First-principles data

Calculations on the La$_{Zr}$–Sc$_{Zr}$ complex in monoclinic ZrO$_2$ (#14) (charge -1, spin 1/2, about C1 symmetry, nucleus: Zr with 7 O at 2.06 to 2.23 Å, 3.11 Å from the atom with the most spin) with HSE06 (remark: this charge is never the stable one; the isotropic part lacks core polarization) yield an anisotropic component (A∥ − A$_{iso}$)/2 of the ⁹¹Zr hyperfine tensor of 0.24 MHz.